First-principles data

At the HSE06 level, neutral antisite Ga on the In sublattice (Ga_In) (site 1 of 2) in ScIn2GaO6 (Cm, no. 8) (pure-element reservoirs, 30-atom supercell) (remark: doubtful: it includes the strain energy of another functional's geometry) shows a ΔEf of -0.88 eV.
At the rVV10 level, a sheet of CoAsO4 (C2/m, no. 12) (2 monolayers) shows a cleaving energy of 0.42 J/m².
According to r²SCAN+SOC, the (0 0 1) surface of ScPtIn2 (Cmcm, no. 63) (11.4 Å thick) has a workfunction of 4.05 eV.
At the PBEsol level, Ni at the Ru position (Ni_Ru) in Sc3Ru2Cu (P4/mmm, no. 123) (25% Ni substitution) shows a near-Fermi-level density of states (DOS, window half-width ≈ 0.4 eV) of 0.575 states/eV per atom.
According to DD-RSH-CAM, a neutral Y-on-In antisite in YInGeS4 (P21) (28-atom cell) has a calculated largest energy gap near the Fermi level of 2.027 eV and a calculated energy of the lowest unoccupied state relative to the highest occupied state of 2.027 eV.
Experimentally, undoped CaF2 (Fm-3m) has a band gap of 12.1 eV (bulk). At the GW (G0W0 from r²SCAN) level, Zn substituting for Ca in CaF2 (Pnma) (1 in 8) shows a calculated largest energy gap near the Fermi level of 10.19 eV and a calculated energy of the lowest unoccupied state relative to the highest occupied state of 10.19 eV.
At the HSE06 level, the (10-11) surface of SrMg2As2 (P-3m1, no. 164) (6.8 Å thick) shows an ionization energy of 4.24 eV.
According to r2SCAN, ordered BeSn0.5Si0.5Sb0.5As1.5 (P1, no. 1) has a bulk modulus B of 70 GPa.
According to PBEsol+SOC, rock salt thulium monosulfide has a net spin moment of 0.50 Bohr magnetons per atom.
At the r2SCAN level, Cu substituting for Pd in Cs2PbPdCl6 (Fm-3m) (1 in 4) shows an a of 10.65 Å, a ⟨dNN⟩ (dopant site, 6-fold coordination) of 2.493 Å and an atomic volume change ΔΩ/Ω0 of 1.370 %.
According to PET-OMAD-S (machine-learned potential), As at the Ru position (As_Ru) (site 2 of 2) in 9R-barium ruthenate (R-3m, no. 166) (on 1 of 6 sublattice sites) has a substitution energy E_sub of 0.11 eV.
At the GAM level, ordered Pb4CdTe1.5S0.5Se3 (Pm, no. 6) (remark: doubtful: it includes the strain energy of another functional's geometry) shows an energy of mixing ΔE_mix (reference states: Pb4CdS2Se3 and Pb4CdTe2Se3, both in space group R3m) of 3.070 meV atom⁻¹.
According to HSE06, the (10-10) surface of TiPdIn (P63/mmc, no. 194) (12.0 Å thick) (remark: doubtful: it includes the strain energy of another functional's geometry) has a surface formation energy of 1.77 J/m².
At the r2SCAN level, ordered ZrPtSi0.75Ge0.25 (Pm, no. 6) shows a ΔHf of -1.20 eV atom⁻¹.
At the r2SCAN level, a neutral Sc monovacancy (V_Sc) in ScMnAlS4 (Imma, no. 74) (28-atom simulation cell) shows a calculated largest energy gap near the Fermi level of 0.351 eV and a calculated energy of the lowest unoccupied state relative to the highest occupied state of 0.000 eV.
According to LDA+U, V2SiO5 (I41/amd, no. 141) has a largest atomic spin magnetic moment of 1.895 Bohr magnetons.
At the PET-OMat-S (machine-learned potential) level, the (1 0 1) surface of SmB2C2 (P4/mbm, no. 127) (7.6 Å thick) shows a surface formation energy of 1.83 J/m².
At the vdW-DF-cx level, Cs2HfBr2Cl3I (Fmm2, no. 42) (remark: doubtful) shows an effective mass of electrons of 1.40 m_0.
At the r2SCAN level, Fe6Co3Pt2Ni (P4mm) (remark: doubtful: it relaxed to a cell whose proportions differ from the given one's by over 8%) shows a bulk modulus B of 200 GPa.
According to SCAN+rVV10, a sheet of manganese disulfide (P-3m1, no. 164) (3 monolayers) has an ionization energy of 6.01 eV.
At the HSE03 level, Mg2Pd3Sn (P-3m1) shows a near-Fermi-level density of states (DOS, window half-width ≈ 0.2 eV) of 0.296 states/eV per atom.
At the HSE06 level, the (1 1 0) surface of BaCaCdAsBi (Cmc21, no. 36) (8.9 Å thick) shows an electron affinity of 2.36 eV.
At the LDA level, PtAl3 (Pnma, no. 62) (remark: doubtful) shows a near-Fermi-level density of states (DOS, window half-width ≈ 0.4 eV) of 0.243 states/eV per atom.
At the r2SCAN level, Mg at the Mn position (Mg_Mn) in Ti2MnPd9 (P4/mmm, no. 123) (on 1 of 4 sublattice sites) shows a near-Fermi-level density of states (DOS, window half-width ≈ 0.4 eV) of 0.535 states/eV per atom, a spin polarization P close to the Fermi level of 3.48 %, a total spin magnetic moment of the cell of 13.18 Bohr magnetons and a largest atomic spin magnetic moment of 4.319 Bohr magnetons.
According to MGGAC, neutral interstitial Al (Al_i) in Ba3AlSn2O9 (P-3m1, no. 164) (30-atom simulation cell) has a near-Fermi-level density of states (DOS, window half-width ≈ 0.4 eV) of 0.050 states/eV per atom.
According to r2SCAN, In7RuSb8 (P-4m2) (far pair) has a d_min(Ru–Ru) of 6.379 Å.
At the rev-vdW-DF2 level, the (11-20) surface of LaRu (P63/mmc, no. 194) (4.9 Å thick) shows a workfunction of 2.31 eV.
At the BEEF-vdW level, Ge substituting for Si in CoSi4 (I4/mmm) (1 in 20) shows a near-Fermi-level density of states (DOS, window half-width ≈ 0.4 eV) of 0.302 states/eV per atom.
At the HSE06 level, a neutral Te monovacancy (V_Te) (next to 3 Cd and 3 Sn) in Cd4SnS3Te2 (Cm, no. 8) (pure-element reservoirs, 30-atom supercell) (remark: doubtful: it includes the strain energy of another functional's geometry) shows a ΔEf of 1.35 eV.
According to r2SCAN, TiRhAs (P31m) has an a of 6.467 Å and a lattice constant c of 3.730 Å.
At the HSE06 level, a neutral Sc vacancy in MgScGa (P31m) (27-atom cell, from the pure elements) (remark: doubtful: it includes the strain energy of another functional's geometry) shows a ΔEf of 2.94 eV.
At the PBEsol level, Ca3MgNb2N6 (P1, no. 1) shows a hole effective mass mh* harmonically averaged over directions of 0.628 m_0, a Hill-averaged shear modulus GH of 47.23 GPa, a Hill Young's modulus EH of 124.2 GPa, a frequency of the highest optical mode at Γ in the computed cell of 775.2 cm^-1, an energy of mixing ΔE_mix (reference states: Ca2NbN3 and Mg2NbN3, both in space group C2/c) of 24.71 meV atom⁻¹ and a Poisson's ratio from the Hill-averaged bulk and shear moduli of 0.315.